Simulation summary

- Ca2AuBi in Fm-3m, (110) surface, 5.3 Å film: vdW-DF2 (remark: doubtful: it includes the strain energy of another functional's geometry) surface energy γ 0.47 J m-2
- YRhZn in P-62m, (10-10) surface, 18.3 Å film: HSE06 hybrid DFT (remark: doubtful: it includes the strain energy of another functional's geometry) surface energy γ 1.36 J m-2
- Zr2NiCu in P21/m, (010) surface, 4.1 Å film: r2SCAN+rVV10 surface energy γ 2.07 J m-2
- intermetallic La2Rh2Au in #65, (110) facet, 3.8 Å film: r2SCAN meta-GGA surface energy γ 1.05 J m-2
- ordered Hf0.25Ti1.75N in #44, (010) facet, 3.5 Å film: MACE-MPA-0 (machine-learned potential) surface energy γ 2.13 J m-2
- ordered Hg0.5Zn0.5Se0.5Te0.5 in #31, (100) facet, 6.4 Å film: PET-OMat-S (machine-learned potential) surface energy γ 0.15 J m-2
- CrIr2Pd in R-3m, (10-10) surface, 7.7 Å film: DFT (PBEsol) surface energy γ 2.87 J m-2
- HoVO4 (holmium vanadate) in #141, (100) facet, 3.6 Å film: rev-vdW-DF2+U (remark: doubtful: it includes the strain energy of another functional's geometry) surface energy γ 0.19 J m-2
- intermetallic Ir4PtAl5 in #123, (110) facet, 8.3 Å film: r2SCAN+SOC (remark: doubtful: it includes the strain energy of another functional's geometry) surface energy γ 2.13 J m-2
- ClLaSe in #62, (100) facet, 18.8 Å film: r2SCAN+SOC (remark: doubtful: it includes the strain energy of another functional's geometry) surface energy γ 0.71 J m-2
- Hf10Ga6N (hafnium gallium nitride) in #162, (11-20) facet, 7.9 Å film: r2SCAN meta-GGA surface energy γ 2.15 J m-2
- intermetallic Ca3Pd2 in #127, (101) facet, 14.5 Å film: r2SCAN meta-GGA surface energy γ 0.89 J m-2
- Ti3Al (trititanium aluminide) in #194, (10-10) facet, 14.8 Å film: LAK (remark: doubtful: it includes the strain energy of another functional's geometry) surface energy γ 2.25 J m-2
- intermetallic Ba5Mg in #12, (100) facet, 13.6 Å film: mBEEF (remark: doubtful: it includes the strain energy of another functional's geometry) surface energy γ 0.26 J m-2
- Hf3Pt2NiAl3 in P-62m, (10-10) surface, 18.3 Å film: optPBE-vdW (remark: doubtful: it includes the strain energy of another functional's geometry) surface energy γ 2.10 J m-2
- HfGe2 in Cmcm, (110) surface, 7.3 Å film: DFT (PBEsol) surface energy γ 1.78 J m-2